InBi2GaO6 in R3 | rSCAN (remark: doubtful: it includes the strain energy of another functional's geometry) | formation energy referenced to the R3 phases of In3GaO6 and Bi3GaO6: -51.07 meV/atom